{"formula": "CsRbIn₂Br₃F₃", "sg": "R3m", "xc": "DFT-LDA", "remark": "doubtful: the cell and its end members may not have kept one structure", "enthalpy of mixing ΔH_mix from the R3m end members Cs₂In₂Br₃F₃ and Rb₂In₂Br₃F₃ [meV/atom]": 4.246}